Relaxed structures from a DFT study of Ga on Al's site next to a vacancy of O in Al2O3 (C2/m); on the Al site with 4 O at a mean 1.77 Å and the O site with 3 Al at a mean 1.79 Å

They can include metastable forms, forms that only their symmetry keeps from distorting, and reference structures, such as a clean host or a free molecule. Many lattices were held, and may come from another functional. Learned potentials proposed many of the starting structures, and made any amorphous part.

A supercell with the defect (75 Al, 1 Ga and 113 O atoms, charge -1, net moment 1 μB), relaxed in HSE06:
189
Lattice="1.3533 11.64 -5.4554 -10.4556 5.82 -5.4297 3.1978 7.275 10.8979" pbc="T T T"
Al -8.431 14.552 -9.272
Al -8.435 17.462 -9.276
O -8.053 11.647 -7.558
O -8.042 14.554 -7.563
O -8.039 17.463 -7.567
Al -5.224 13.017 -7.059
Al -5.212 15.974 -7.061
O -4.281 11.577 -6.769
O -4.293 14.505 -6.773
Al -8.34 10.191 -6.414
Al -8.347 13.094 -6.419
Al -2.45 14.527 -6.446
Al -8.342 16.007 -6.43
O -0.611 11.632 -5.817
O -6.519 13.098 -5.803
O -6.507 16.003 -5.811
O -6.508 18.915 -5.812
O -6.607 10.233 -5.695
O -8.522 8.707 -5.053
O -2.586 10.183 -5.067
O -2.597 13.091 -5.076
O -8.501 14.561 -5.063
O -2.595 15.998 -5.086
O -8.539 11.68 -5.049
Al -6.651 5.836 -4.457
Al -0.76 10.181 -4.454
Al -0.767 13.088 -4.459
Al -6.663 14.541 -4.451
Al -6.658 17.455 -4.45
Al -6.684 8.745 -4.447
Al -6.686 11.628 -4.431
Al -6.665 20.37 -4.442
O -4.813 8.729 -4.163
O 1.085 10.185 -4.13
O -4.833 11.644 -4.103
O 1.072 13.09 -4.125
O -4.823 14.549 -4.124
O -4.817 17.458 -4.133
Al -3.879 7.271 -3.852
Al -3.895 10.189 -3.846
Al -3.892 13.092 -3.831
Al -3.887 16.002 -3.84
O -6.966 4.369 -3.312
O -6.966 7.278 -3.3
O -1.055 8.726 -3.313
O -6.993 10.18 -3.261
O -1.069 11.638 -3.314
O -6.978 13.097 -3.301
O -1.071 14.55 -3.321
O -6.967 16.002 -3.312
O -6.954 18.907 -3.317
O -6.966 21.828 -3.31
O -3.489 4.348 -2.124
O -3.492 7.273 -2.135
O -3.494 10.182 -2.131
O -3.484 13.095 -2.123
O -3.489 16.001 -2.137
O -3.488 18.923 -2.144
Al -0.652 5.817 -1.599
Al -6.564 7.262 -1.602
Al -0.664 8.736 -1.607
Al -6.563 10.179 -1.577
Al -0.666 11.646 -1.609
Al -6.57 13.09 -1.598
Al -0.667 14.558 -1.613
Al -6.566 16.001 -1.603
Al -0.66 17.474 -1.629
Al -6.572 18.912 -1.604
Al -6.575 21.824 -1.601
O 0.269 4.362 -1.301
O -5.635 5.8 -1.312
O 0.264 7.283 -1.313
O -5.63 8.72 -1.304
O 0.269 10.192 -1.318
O -5.632 11.64 -1.297
O 0.268 13.101 -1.324
O -5.635 14.544 -1.315
O 0.268 16.015 -1.324
O -5.631 17.457 -1.326
O -5.641 20.371 -1.322
Al -3.793 5.811 -1
Al -3.79 8.728 -0.996
Al -3.788 11.642 -0.987
Al 2.112 13.098 -1.001
Al -3.791 14.552 -0.987
Al -3.786 17.464 -1.005
Al -3.8 20.371 -0.996
O -1.96 2.903 -0.366
O -1.963 5.819 -0.37
O -1.963 8.733 -0.367
O -1.959 11.639 -0.364
O -7.864 13.094 -0.35
O -1.957 14.553 -0.371
O -1.962 17.465 -0.417
O -7.866 10.188 -0.344
O -3.958 18.939 0.336
O -3.947 7.275 0.368
O -3.946 10.19 0.376
O 1.963 11.64 0.362
O -3.94 13.099 0.38
O 1.96 14.551 0.362
O -3.953 15.991 0.354
O -3.947 21.832 0.372
Al -2.119 4.361 0.992
Al -2.12 7.284 0.996
Al -2.113 10.2 1.003
Al -8.018 11.643 1.015
Al -2.104 13.116 1.023
Al -2.122 16.015 0.998
Al -2.11 18.933 0.972
O -0.282 4.366 1.332
O -0.287 7.288 1.331
O -6.173 8.736 1.326
O -0.269 10.189 1.324
O -6.173 11.644 1.335
O -0.256 13.091 1.316
O -6.166 14.551 1.334
O -0.266 16.002 1.335
O -6.152 17.457 1.332
O -0.262 18.918 1.306
O -6.158 20.366 1.339
Al 0.652 2.907 1.616
Al 0.642 5.828 1.621
Al -5.244 7.278 1.611
Al 0.664 8.734 1.614
Al -5.238 10.19 1.624
Al 0.673 11.64 1.616
Al -5.233 13.097 1.627
Al 0.674 14.545 1.622
Al -5.221 16.003 1.629
Al 0.659 17.461 1.616
Al -5.212 18.911 1.625
O -2.471 17.507 2.012
O -2.421 5.823 2.122
O -2.426 8.742 2.132
O -2.415 11.652 2.138
O -2.373 14.559 2.142
O -2.425 20.375 2.125
O 1.055 2.913 3.322
O 1.052 5.827 3.325
O 1.063 8.736 3.322
O -4.843 10.188 3.33
O 1.078 11.635 3.322
O -4.843 13.091 3.333
O 1.183 14.505 3.3
O -4.867 16.008 3.342
O 1.078 17.432 3.318
O 1.067 20.349 3.321
Al -2.016 8.762 3.838
Al -2.009 11.71 3.847
Ga -2.001 17.181 3.831
Al -1.898 14.766 3.881
O -1.086 7.296 4.122
O -1.087 10.222 4.128
O -6.993 11.637 4.145
O -1.064 13.157 4.131
O -6.987 14.54 4.152
Al 0.786 15.95 4.448
Al 0.756 4.368 4.458
Al 0.754 7.282 4.46
Al 0.757 10.192 4.46
Al -5.144 11.645 4.471
Al 0.765 13.094 4.461
Al -5.12 14.552 4.471
Al 0.731 18.881 4.454
O -3.311 8.742 5.082
O 2.601 10.178 5.08
O -3.308 11.646 5.09
O 2.615 13.069 5.092
O -3.295 14.544 5.113
O 2.602 15.997 5.09
O 0.602 5.824 5.822
O 0.608 8.733 5.82
O 0.616 11.627 5.823
O -5.299 13.091 5.833
O 0.661 14.493 5.861
Al 2.448 8.732 6.444
Al 2.459 11.636 6.444
Al -3.463 10.192 6.454
Al 2.461 14.533 6.463
O -1.618 10.181 6.776
O -1.614 13.087 6.783
Al -0.686 8.726 7.07
Al -0.682 11.634 7.064
O 2.134 7.277 7.579
O 2.144 10.182 7.583
O 2.159 13.077 7.595
Al 2.529 7.273 9.29
Al 2.545 10.179 9.292
